Simulation summary

Crystal  Method  Energy from the start [eV]
Si: silicon with 1 Ga, 1 N and 2 H added, and 1 Si removed, structure 08e533  Ours   (PBEsol)  -0.26